{"formula": "gas-phase reaction CH2NCCH → CH2N + CHC", "xc": "ωB97M-V//PBE0-D3(BJ)", "remark": "not checked against measurements", "enthalpy change for the reaction at 298 K [kJ mol⁻¹]": 457.6}
{"formula": "α-quartz GeO2", "sg": "P3121", "case": "C_i center, dopant-favourable growth limit, μ_C − μ_C(elemental) = 0 eV", "xc": "r²SCAN with HSE06 band edges", "remark": "a lower state may be missing; an unsure finite-size correction; not checked against measurements", "energy of formation for net charge +3 with the electron chemical potential at the VBM [eV]": -4.10}
{"formula": "nitrogen on oxygen's site with extra hydrogen near the interface of amorphous SiO2 on amorphous InGaZnO4, model 2", "case": "1.5 Å from interface 1 on the amorphous InGaZnO4 side", "xc": "r2SCAN", "remark": "one site in one model; one charge is only metastable; the glass itself may hold the carrier; the passivant doesn't stay bonded at the defect; the same calculation in HSE06 missed its lab check", "+1/0 trap level above the valence band edge of amorphous InGaZnO4 [eV]": -0.24}
{"formula": "silanol-terminated SiO2 (α-cristobalite, (101) face) with 4.9 single ≡Si–OH sites per nm²", "case": "surface Si atom (bonded to 3 O, and to S of the adsorbate; 1.2 Å below the adsorbate-free surface's top heavy atom) beside adsorbed atomic S, coverage = 0.61/nm2", "xc": "PBEsol ΔSCF on r²SCAN+rVV10 geometries", "remark": "its lab check passed, but had no case like this; at best metastable, as a reacted form is lower; a bond of the surface opens", "silicon 2p3/2 ionisation energy referred to the adsorbate-free surface's vacuum level after calibration against a single measured line [eV]": 107.97, "Si 2p3/2 chemical shift referenced to the substrate's own Si 2p3/2 line [eV]": -0.43}
{"formula": "attack of aqueous HF2⁻, accompanied by NH4⁺, that breaks the Ge–Ge bond of the Ge cluster model Ge(GeH3)(OH)2-GeH3", "case": "with 3 extra waters treated explicitly, 1 mol L⁻¹ preassembled etchant, direct pathway involving no adduct", "xc": "ωB97M-V/C-PCM//B3LYP-D4", "remark": "this method missed its lab check", "free energy of the pre-reaction complex with respect to the isolated reactants at 25 °C [kJ mol⁻¹]": 20.0, "Gibbs free energy of the first transition state (Ge-F bond formation and Ge-Ge bond cleavage) relative to the separated reactants at 25 °C [kJ mol⁻¹]": 127.8, "ΔG(INT) relative to isolated reactants (bond cleaved, new group on central atom, T = 25 °C) [kJ mol⁻¹]": 122.0, "G(TS2) − G(separated reactants) for H transfer at 25 °C [kJ mol⁻¹]": 122.3, "ΔG of the product complex vs. separated reactants (25 °C) [kJ mol⁻¹]": 22.8}
{"formula": "reaction Ni(iPr-amd)2* → Ni(CH3CH(CH2)NC(CH3)NCH(CH3)CH3)(iPr-amd)* + H* on Al/Ni-terminated NiAl(110)", "case": "iPr-amd: N,N'-diisopropylacetamidinate", "xc": "harmonic transition-state theory on RPBE//rev-vdW-DF2", "remark": "the reactant is unbound in this method, so this means little", "log10(k_f/s⁻¹) at 200 °C": 1.0, "log10(k_f/s⁻¹) at 300 °C": 3.1, "log10(k_f/s⁻¹) at 400 °C": 4.5}
{"formula": "Si0.5Ge0.5(100)-(2×1), with one F on each dimer atom", "case": "etch step (*Ge)GeF3 + *Ge-F → *Ge + *Ge + GeF4(g) (GeF4 leaving, with a neighbour's F; once the site has reacted with 2 F2), 1.22 nm² cell", "xc": "r²SCAN+rVV10", "remark": "one random arrangement of the alloy; the saddle covers only a later part of the step", "germanium-fluorine distance in the transition-state geometry, for the bond that forms [angstrom]": 1.72, "interatomic Ge-F distance in the activated complex (bond cleaved by the reaction) [angstrom]": 5.02, "Ge-Ge distance at the transition state, a bond that the reaction breaks [angstrom]": 2.94, "lower limit of the imaginary vibrational frequency at the transition state [1/cm]": 83}
{"formula": "amorphous Si3N4, surface groups: 4.3 NH2/nm² + 4.3 NH/nm²", "case": "Mo(CO)6 adsorbed on a full inhibitor layer of hexafluoroacetylacetone (enol) (bound by Hhfac + NH2* → C5HO2F6* + NH3; 1.7 per nm²), 1.16 nm² supercell", "xc": "ωB97M-V//r²SCAN+rVV10", "remark": "not checked against measurements; one patch of a glass that a learned potential made; the slab has a lower form", "non-dissociative adsorption energy (negative if bound) [eV]": -0.50}